First-principles data

Calculations on an As dangling bond (backed by one Al, one Ga and one In) with added SH near the interface of Al2O3 on As-terminated In0.5Ga0.5As(001) (1.1 Å beneath the top (001) surface of In$_{0.5}$Ga$_{0.5}$As, As-terminated, in contact with Al$_{2}$O$_{3}$, interface 1) with r²SCAN (remark: one site in one model; the site was built around H, so may be tight; a lower structure may be missing; the passivant doesn't stay bonded at the defect; the defect moves or rebonds away from this site; not checked against measurements) yield a binding energy (positive if bound) relative to a free SH radical, charge 0 before and after of 2.40 eV, a binding energy (bound if positive) w.r.t. the free SH radical, p-type limit with E$_{F}$ at the VBM of In$_{0.5}$Ga$_{0.5}$As of 2.12 eV, an E$_{b}$ relative to an isolated SH radical (positive if bound), E$_{F}$ at midgap of In$_{0.5}$Ga$_{0.5}$As of 2.22 eV and a ΔE$_{b}$ (positive if bound) relative to a free SH radical for E$_{F}$ = E$_{CBM}$(In$_{0.5}$Ga$_{0.5}$As) of 2.31 eV.